Calculated properties

RuRh<sub>2</sub>Co<sub>2</sub> in I4/mmm by PET-OMat-S (machine-learned potential) -> minimum optical phonon frequency ω<sub>min</sub> at the Γ point (imaginary modes negative) 121.4 cm^-1
Al<sub>2</sub>PAs(11-20) in P3m1, 5.9 Å thin film by DFT (r2SCAN) (remark: doubtful: it includes the strain energy of another functional's geometry) -> γ<sub>surf</sub> 0.9 J m-2
InAl<sub>2</sub>N<sub>3</sub> in P2<sub>1</sub> by hybrid DFT (HSE06) -> theoretical largest energy gap near the Fermi level 2.869 eV, theoretical energy gap between occupied and unoccupied states 2.869 eV
In<sub>3</sub>Al<sub>2</sub>P<sub>3</sub>As<sub>2</sub>(010) in Cm, 4.1 Å thin film by DFT-PBE -> theoretical band gap 1.9 eV